## orthorhombic Ca5Cu2In in Fmmm, neutral V_Ca defect (9-fold site), 32-atom cell
r²SCAN results
mean outward shift of the defect site's first shell of neighbours: -0.074 Å
largest shift of a host atom: 0.395 Å

## Hf2Ti2VN5 in R-3m, neutral Hf-on-Ti antisite, 40-atom cell
r²SCAN results
mean outward shift of the defect site's first shell of neighbours: 0.040 Å
largest shift of a host atom: 0.201 Å

## rhombohedral Ga7AlAsSb7 in R3m, neutral Sb_Ga defect (site 6 of 7), 48-atom cell
GGA-PBEsol results
mean outward shift of the defect site's first shell of neighbours: 0.263 Å
largest shift of a host atom: 0.338 Å

## PtPdAgGa in P4mm, neutral Pt-on-Pd antisite, 32-atom cell
r²SCAN results
mean outward shift of the defect site's first shell of neighbours: 0.004 Å
largest shift of a host atom: 0.042 Å